[r²SCAN+rVV10] Li1 Sc4 Se5 (R-3m): width of the clear window above the lowest plasmon = 0.00 eV, width of the hyperbolic range of photon energy = 0.26 eV, chroma C* = 23, lightness L* = 39, redness a* = 8, yellowness b* = -22
[GW (G0W0 from r²SCAN)] Li1 S2 Sb1 (C2/m), start: r²SCAN: calculated band gap = 2.49 eV
[r2SCAN] IO2F (Cc): magnetic moment = 0.00 μB/atom
[r²SCAN+rVV10] Ba4PtHg3 (Im-3m): volume = 32.6 Å³/atom